Compound  Case  Theory  Remark  Mean reaction energy (from zero up to this coverage) [eV]
initially bare C-type (bixbyite) In2O3(111) after 2-for-1 substitution of Cl for O at 6.8 O sites per square nanometer  reaction O(surface) + Cl2(g) → 2 Cl(surface) + 1/2 O2(g), lateral cell area of 1.78 nm²  rev-vdW-DF2//r2SCAN+rVV10  not checked against measurements; a rebuilt layer, which a real surface needn't reach  -0.77